Computed values

Task: estimate the HSE06 result for interstitial nickel in c-boron nitride (charge state q = 0).
Answer: interatomic distance r(Ni–B) to the 4th closest B atom 2.02 angstrom and spring constant along the line from nickel to the 4th closest boron atom 4.8 eV/Å²

Task: estimate the r2SCAN+rVV10//rev-vdW-DF2 result for dissociation of adsorbed AlH(CH₃)₂Cl into Al(CH₃)₂Cl* and H* on Al-terminated RuAl(100) (remark: the same calculation in rev-vdW-DF2 missed its lab check).
Answer: activation energy (Ea) relative to the adsorbed reactant state 0.82 eV

Q: What does ωB97X-D3(BJ) give for the reaction SiF₄(g) + SiH₄(g) → SiH₃SiF₃(g) + HF(g)?
A: The S(products) − S(reactants) at 298 K and 1 bar is 24.0 J/(mol K) and the ZPE correction to ΔH_rxn is -0.3 kJ mol⁻¹.

Task: estimate the PBE0-D3(BJ) result for gaseous Ca(thd)2 (thd: 2,2,6,6-tetramethyl-3,5-heptanedionato).
Answer: permanent dipole moment 0.00 D, energy of the highest-lying occupied molecular orbital -6.42 eV, calculated E_LUMO − E_HOMO 5.24 eV, vibrational zero-point energy 1480.2 kJ mol⁻¹, standard entropy S° at 298 K 830 J/(mol K) and harmonic frequency of the strongest IR band 1632 1/cm

Q: What does PBEsol + harmonic transition-state theory on rescaled r2SCAN geometries and vibrations give for C migration by the interstitial mechanism in Mo in Im-3m (under 1 bar each of CH4 and H2, as if the solution stayed dilute and no compound formed) (remark: the same calculation in r2SCAN missed its lab check on diffusivities)?
A: The log10 P (permeability in atoms/m/s, T = 100 °C) is -20.9, the log10 P (permeability in atoms/m/s, T = 400 °C) is 0.8 and the log10 P (permeability in atoms/m/s, T = 800 °C) is 11.1.

Task: estimate the LDA result for indium-doped wurtzite Al₀.₈₃Sc₀.₁₇N (8.33% of cation sites) (0 GPa, Al₃₆Sc₈In₄N₄₈ quasirandom supercell, single configuration) (remark: the same calculation in r2SCAN+rVV10 missed its lab check).
Answer: ε∞,⊥ 5.12 and out-of-plane optical dielectric constant (parallel to c) 5.38

Task: estimate the ωB97M-V//ωB97X-D3(BJ) result for the gas-phase ion-pair formation e⁻ + MoOF3 → MoOF2⁺ + F⁻ + e⁻ (remark: not checked against measurements).
Answer: 0 K thermochemical threshold energy 10.88 eV

Q: What does PBE0-D3(BJ) give for the gas-phase reaction RuCpI(CO)2 → RuCp(CO)2 + I?
A: The interatomic distance from ruthenium to the iodine atom of the leaving ligand in the reactant is 2.690 angstrom, the total WMBO to the leaving ligand is 0.58, the k_rel (relaxed force constant) of the bond undergoing dissociation is 143 N/m, the atoms-in-molecules (AIM) charge on the leaving ligand in the reactant is -0.39 e and the electronic dissociation energy to frozen fragments is 278 kJ mol⁻¹.

Task: estimate the scalar-relativistic r2SCAN result for the Mg–Lu pair (neutral atoms, isolated) (lowest electronic state found, positive when Lu carries the partial positive charge).
Answer: dipole moment at a separation of 0.25 Å -0.49 D, dipole moment at a separation of 0.3 Å -1.16 D, dipole moment at a separation of 0.35 Å -2.18 D, dipole moment at a separation of 0.4 Å -2.82 D, dipole moment at a separation of 0.45 Å -3.39 D and dipole moment at a separation of 0.5 Å -3.95 D

Task: estimate the r2SCAN (VASP) result for Ga_Ge at the (111) CTB in cubic germanium in #227 (charge state -1).
Answer: Bader charge on Ga at the site closest to the fault plane 0.3 e, closest gallium–germanium contact at the position nearest the plane of the fault 2.431 angstrom, off-site shift Δr(Ga) at the site closest to the fault 0.00 angstrom, gallium Bader net charge away from the fault (bulk-like site) 0.3 e, d_min(Ga–Ge) far from the fault 2.429 angstrom and off-site shift Δr(Ga) at a site remote from the fault 0.00 angstrom

Task: estimate the HSE06 result for Cd on Ga's site in ZnInGaO4 in R3m (with the pure elements as reservoirs) (remark: not checked against measurements).
Answer: defect formation enthalpy with the Fermi energy at midgap 3.90 eV, equilibrium charge state for a mid-gap Fermi level -1 e, energy of formation for net charge 0 with the electron chemical potential at the VBM 4.58 eV and energy of formation for net charge -1 with the electron chemical potential at the VBM 5.42 eV

Task: estimate the r2SCAN+rVV10 result for an isolated Ag adatom on H-covered Ru(0001) (1 ML H, fcc sites).
Answer: nearest-neighbor H distance at the lowest-energy site 2.10 angstrom, elevation above the unadsorbed surface's outermost atom at the energetically lowest site 1.32 angstrom, QTAIM (Bader) charge at the minimum-energy site 0.33 e and adatom local spin magnetic moment, magnitude, by Hirshfeld analysis at the energetically most favorable site 0.00 Bohr magnetons